First-principles data

r2SCAN run on amorphous InGaZnO4 of low density (5.24 g/cm³), O atom (bonded to 1 In and 2 Ga; 3.89 Å from the defect) at an O vacancy (charge 0; the missing O was bonded to 2 In and 1 Zn; nearest metals In at 1.8 Å, Zn at 2.1 Å, In at 2.5 Å, Ga at 3.1 Å and Ga at 3.6 Å) (remark: not checked against measurements; a learned potential made the glass; with the core hole its sign may differ) finished: initial-state contribution to the O 1s binding energy shift from the average over O atoms in the defect-free film = 0.13 eV, initial-state oxygen 1s core-electron binding energy minus that of the same atom without the defect = -0.07 eV